Simulation summary

At the r²SCAN+U level, rhombohedral CrWF$_6$ (10-11) in No. 155 shows an IP of 5.7 eV.